Compound; Case; Theory; Remark; Coating thickness t (highest atom of the surface before coating to highest atom of the monolayer, H ignored) [Å]
bare α-Al2O3(1-102); ordered monolayer of the thiol C8H18S (R-SH → RS* + H*, R = octyl, H* on a surface anion), 2.74 molecules per nm², 2 per cell; rev-vdW-DF2; this kind of calculation missed its lab check; 6.6
bare Ru(10-10); ordered monolayer of the carboxylic acid C9H18O2 (R-COOH → RCOO* + ½ H2, R = octyl), 3.49 molecules per nm², 2 per cell; rev-vdW-DF2; this kind of calculation missed its lab check; 8.9
unmodified RuO2 (110) surface; ordered monolayer of the alcohol C4H10O (R-OH → RO* + H*, R = butyl, H* on a surface anion), 2.55 molecules per nm², 1 per cell; rev-vdW-DF2; "this kind of calculation missed its lab check; r2SCAN+rVV10's magnetism here may be an artefact; without spin, though the layer may be magnetic"; 2.9
bare tetragonal SrTiO3(001), SrO-ended; ordered monolayer of the amine C6H7N (R-NH2 → RNH2*, R = phenyl), 3.3 molecules per nm², 1 per cell; rev-vdW-DF2; this kind of calculation missed its lab check; 5.0
unpassivated (110) face of rutile-structured SnO2; ordered monolayer of the alcohol C10H5F17O (R-OH → RO* + H*, R = 1H,1H,2H,2H-perfluorodecyl, H* on a surface anion), 2.33 molecules per nm², 1 per cell; rev-vdW-DF2; "this kind of calculation missed its lab check; sensitive to the slab's thickness"; 9.5
clean Ir(111); ordered monolayer of the phosphonic acid C18H39O3P (R-PO(OH)2 → RPO3* + H2, R = octadecyl), 4.49 molecules per nm², 2 per cell; rev-vdW-DF2; this kind of calculation missed its lab check; 20.5
pristine anatase TiO2(101); ordered monolayer of the alcohol C10H5F17O (R-OH → RO* + H*, R = 1H,1H,2H,2H-perfluorodecyl, H* on a surface anion), 3.45 molecules per nm², 2 per cell; rev-vdW-DF2; "this kind of calculation missed its lab check; protons moved, so the layer isn't quite the equation's product"; 13.3
clean Rh(111); ordered monolayer of the phosphonic acid C10H6F17O3P (R-PO(OH)2 → RPO3* + H2, R = 1H,1H,2H,2H-perfluorodecyl), 3.22 molecules per nm², 2 per cell; rev-vdW-DF2; this kind of calculation missed its lab check; 14.9
clean Ni(111); ordered monolayer of the amine C10H6F17N (R-NH2 → RNH2*, R = 1H,1H,2H,2H-perfluorodecyl), 2.4 molecules per nm², 1 per cell; rev-vdW-DF2; this kind of calculation missed its lab check; 10.4
clean wurtzite ZnO(10-10) slab; ordered monolayer of the carboxylic acid C13H23F3O2 (R-COOH → RCOO* + H*, R = 12,12,12-trifluorododecyl, H* on a surface anion), 3.98 molecules per nm², 2 per cell; rev-vdW-DF2; this kind of calculation missed its lab check; 14.4
clean Ag(111); ordered monolayer of the amine C8H19N (R-NH2 → RNH2*, R = octyl), 3.97 molecules per nm², 2 per cell; rev-vdW-DF2; "this kind of calculation missed its lab check; not every molecule is bonded to the surface"; 10.0
bare hexagonal La2O3(0001); ordered monolayer of the carboxylic acid C9H18O2 (R-COOH → RCOO* + H*, R = octyl, H* on a surface anion), 4.99 molecules per nm², 2 per cell; rev-vdW-DF2; "this kind of calculation missed its lab check; includes a rearrangement of the surface"; 12.5
bare AlN(10-10); ordered monolayer of the phosphonic acid C12H24F3O3P (R-PO(OH)2 → RPO3H* + H*, R = 12,12,12-trifluorododecyl, H* on a surface anion), 3.24 molecules per nm², 1 per cell; rev-vdW-DF2; "this kind of calculation missed its lab check; protons moved, so the layer isn't quite the equation's product"; 13.3
unmodified NiAl (110) surface; ordered monolayer of the thiol C10H5F17S (R-SH → RS* + ½ H2, R = 1H,1H,2H,2H-perfluorodecyl), 2.47 molecules per nm², 2 per cell; rev-vdW-DF2; this kind of calculation missed its lab check; 10.9
bare Al(111); ordered monolayer of the thiol C12H23F3S (R-SH → RS* + ½ H2, R = 12,12,12-trifluorododecyl), 4.15 molecules per nm², 2 per cell; rev-vdW-DF2; this kind of calculation missed its lab check; 14.7
bare RuAl(110); ordered monolayer of the carboxylic acid C8H8O2 (R-COOH → RCOO* + ½ H2, R = benzyl), 3.99 molecules per nm², 2 per cell; rev-vdW-DF2; "this kind of calculation missed its lab check; r2SCAN+rVV10's magnetism here may be an artefact"; 6.6
clean Cu(100); ordered monolayer of the amine C10H6F17N (R-NH2 → RNH2*, R = 1H,1H,2H,2H-perfluorodecyl), 2.25 molecules per nm², 1 per cell; rev-vdW-DF2; this kind of calculation missed its lab check; 9.8